| formula | symmetry | system | theory | remark | result |
|---|---|---|---|---|---|
| a-Ga-Zn-O (cation ratio Ga:Zn = 5:1) | - | Ga atom (bonded to 4 O; 2.73 Å from the defect) at interstitial H (charge +1; as a hydroxyl; nearest metals Ga at 2.3 Å, Zn at 2.3 Å, Ga at 2.7 Å, Ga at 3.0 Å and Ga at 3.6 Å) | r2SCAN | such values missed their lab check; a learned potential made the glass | ⁷¹Ga C_Q 10.6 MHz; EFG asymmetry parameter η 0.44 |
| ordered Hf0.5Zr0.5O2 | Pc | Ta substituting for Hf (Ta_{Hf}), polar orthorhombic phase, Hf and Zr in alternate (001) planes, charge -1, spin 1, about C1 symmetry, nucleus: Ta with 7 O at 2.11 to 2.30 Å, part of the defect and with the most spin | PBEsol on HSE06 geometries | transition-metal guests' couplings missed their lab check; the orbital term is left out, and may be large; the isotropic part lacks core polarization | dipolar hyperfine coupling constant of ¹⁸¹Ta (T in A∥ = a_iso + 2T) 13.8 MHz |
| (11-20) 180° domain wall in R3c LiTaO3 | - | Y-type domain wall, biaxial strain of +3% (⊥ c) | r²SCAN+rVV10 | - | avg. Li bond length, mid-domain 2.210 Å; avg. Ta bond length, mid-domain 1.997 Å; Li mean bond length (domain wall) 2.230 Å; Ta mean bond length (domain wall) 1.992 Å; mean lithium bond length at the transition state of the moving domain wall 2.208 Å; mean tantalum bond length at the transition state of the moving domain wall 1.992 Å |
| Mn at the coincidence interface of Cu(111) with two sheets of 2H-MoS2 | - | lowest-energy site, one solute atom per 1.04 nm², 19:12 surface unit cell match, twist angle 6.6°, MoS2 strain -0.2% and -0.2% | r²SCAN+rVV10 | an idealized interface, with no sites tried inside the MoS2 | shortest Mn–Cu interatomic distance involving the solute 2.54 Å; QTAIM charge of the Mn solute 0.71 e; magnetic moment of the Mn solute (Hirshfeld) 3.83 μ_B; Voronoi volume VV of solute Mn 11.8 Å³ |